Within r²SCAN on r²SCAN+rVV10 geometries, an O atom (in C7H5CoO2; bonded to C) of reacted CoCp(CO)2 (inserted into a surface Si-O bond) on dried amorphous SiO2 substrate with exposed, strained silicon sites and 1.4 × 10¹⁴ free OH groups per cm² (coverage 0.69 × 10¹⁴ cm⁻²) (remark: one small patch, and a learned potential made the glass; the surface is metastable, as it has a lower form; other products may be lower) is found to have a Bader charge of O (ground state) of -1.19 e, a Bader charge of O (with the core hole, counting its charge) of -0.71 e and an adsorbate's gain of Bader electrons with the core hole (which overstates the charge transfer) of 0.27.